{"formula": "Zn6Cd2S7Se", "sg": "Cm", "xc": "LAK", "calculated band gap [eV]": 2.47}
{"formula": "ScTaO4 (scandium tantalate)", "sg": "Pc", "xc": "SevenNet-0 (machine-learned potential)", "lowest optical phonon at the zone centre (negative if imaginary) [cm⁻¹]": 105.7}